DFT results

| Compound | Space group | System | Theory | EA [eV] |
|---|---|---|---|---|
| (110)-oriented B₂CS surface | I4̄2d | 10.2 Å film | HSE | 4.16 |